Computed values

Task: estimate the rev-vdW-DF2 result for Zr(C2H4)Cl3 on aluminum-terminated D0₂₃-structured ZrAl3(110).
Answer: Zr-H bond length of the adsorbed species 2.25 Å and longest Zr-Cl bond length in the adsorbate 2.56 Å